Computed values

At the PBE0-D3(BJ)//ωB97X-D3(BJ) level, the gas-phase dissociation V(NMe2)3 → V(NMe2)2 + NMe2 (remark: not checked against measurements) shows a BDE(0 K) of 2.97 eV.
At the PBE0-D3(BJ)//ωB97X-D3(BJ) level, the gas-phase dissociation BH2(OiPr) → BH(OiPr) + H (remark: not checked against measurements) shows a BDE(0 K) of 4.24 eV.
At the PBE0-D3(BJ)//ωB97X-D3(BJ) level, the dissociation of TaO(NH2) into Ta(NH2) and O in the gas phase (remark: not checked against measurements) shows a BDE(0 K) of 7.90 eV.
At the CCSD(T)//ωB97X-D3(BJ) level, the gas-phase atomization of NbF to Nb + F (remark: not checked against measurements) shows a BDE(0 K) of 5.90 eV.
At the B2GP-PLYP-D3(BJ)//ωB97X-D3(BJ) level, the gas-phase dissociation Si(NEt2) → Si + NEt2 (remark: not checked against measurements) shows a BDE(0 K) of 3.89 eV.
According to CCSD(T)//ωB97X-D3(BJ), the dissociation of GeF3Cl into GeF3 and Cl in the gas phase (remark: not checked against measurements) has a BDE(0 K) of 4.08 eV.
According to B2GP-PLYP-D3(BJ)//ωB97X-D3(BJ), the gas-phase dissociation ZnMe(OSiMe3) → Zn(OSiMe3) + CH3 (remark: not checked against measurements) has a BDE(0 K) of 3.20 eV.
At the PBE0-D3(BJ)//ωB97X-D3(BJ) level, the gas-phase dissociation InH2(SiMe3) → InH2 + SiMe3 (remark: not checked against measurements) shows a BDE(0 K) of 2.58 eV.